Simulation summary

Crystal	Space group	Case	Theory	Result
Tl3MnIn3Br8	R-3m	-	r²SCAN+U+rVV10	computed band-gap energy 1.95 eV
Mg2IrAg	Fm-3m	Mössbauer signal from 193Ir nuclei	DFT (r2SCAN)	Ir isomer shift δ (vs. Ir metal) 0.38 mm/s; electric quadrupole splitting at the iridium nucleus 0.00 mm/s